DFT results

LaCrO4Cl [P21/c] was studied in r2SCAN+U with independent particles and r2SCAN+U's gap, where its spread of the onset of absorption between polarisations equals 0.08 eV, its electronic permittivity by independent particles equals 4.86, its absorption coefficient at 589 nm equals 0.00 per μm and its limiting solar efficiency of a film 50 nm thick equals 4.3 %.
rhombohedral Y2FeAl3 [R-3m] was studied in DFT (r2SCAN), where its largest atomic moment equals 2.82 μB, its magnetisation equals 0.26 T, its size of the spin polarisation at Fermi level equals 3 % and its lead of parallel spins over the best other order equals 4 meV per magnetic atom.